Calculated properties

Formula; Symmetry; Method; E_f [eV/atom]
CmNbO4; P2/c; r2SCAN; -3.3